| crystal | symmetry | method | result |
|---|---|---|---|
| CaSbF5 | P2_1/c | DFT (r2SCAN) | static dielectric constant 10.8 |
| CrTiMoO6 | P4_2nm | hybrid DFT (HSE06) | electronic permittivity 6.59; refractive index 2.57; birefringence 0.129; reflectance below the gap 0.193; electronic polarisability 14.7 Å³ per formula unit |